Ge4P2BrCl, 2D slab
functional: HSE06 hybrid DFT
remark: doubtful
ionization energy: 5.69 eV

Mo2Se3S, sheet
functional: r2SCAN meta-GGA
remark: doubtful
ionization energy: 5.87 eV

PbS (lead sulphide), 2D slab
functional: DFT-LDA
ionization energy: 4.52 eV

TiSTe, 2D slab, on the lattice of HfSTe
functional: r²SCAN+D3(BJ)-ATM
remark: doubtful
ionization energy: 5.17 eV

Zr2SnPtS8, 2D slab
functional: HSE06 hybrid DFT
ionization energy: 6.84 eV

TiBr2 (titanium(II) bromide), 2D slab
functional: DFT-LDA
ionization energy: 4.51 eV

AlN (aluminium nitride), 2D slab
functional: HSE06@PBE
ionization energy: 6.23 eV

In2ClBr, sheet, +1% biaxial strain in its plane
functional: HSE06@PBE
remark: doubtful
ionization energy: 5.48 eV